Q: What does DFT-r2SCAN give for CuAgIn (Ima2)?
A: The Drude plasma frequency is 6.06 eV, the rms band velocity at the Fermi level is 11.3 ×10⁵ m/s, the resistivity–mean free path product (ρλ) is 15.8 ×10⁻¹⁶ Ω m², the smallest principal plasma frequency is 4.90 eV, the maximum plasma frequency is 7.15 eV and the electrical resistivity times electron mean free path (ρ·λ) for transport along the best axis is 11.7 ×10⁻¹⁶ Ω m².